Calculated properties

According to r²SCAN+rVV10, from the optical spectrum, Rb3Au7 (Cmmm) has an intraband plasma energy ħω_p of 3.48 eV.
At the harmonic phonons in HSE06 (as a correction to r²SCAN's) level, Cs3CuPdS4 (Cmc21) (element: Cu) shows a 1D u_rms (Cu, 0 K, HSE06) of 0.047 Å and a 1D u_rms (Cu, 298 K, HSE06) of 0.131 Å.
According to r²SCAN+rVV10, WSeBr4 (P2_1) has an average volume per atom of 30 Å^3/atom.
According to phonons alone in PBEsol, at 300 K, Na2AlSi (P4/nmm) has a 300 K mean free path of conduction electrons of 27.0 nm.
According to r²SCAN+D4, CuI (Cmme) has a magnetization M of 0.0 μB/atom.
According to DFT-HSE06, Tl2S (P31m) has a calculated band gap of 1.4 eV. When Tl2S (R-3) is measured, the band gap is 1.0 eV (approximate).
At the DFT-r2SCAN level, Pt2IrO6 (C2/m) shows a formation energy from the elements of -0.7 eV/atom.
According to DFT-r2SCAN, ZnNi(CN)4 (Cmcm) (spin polarisation off) has an average volume per atom of 17 Å^3/atom.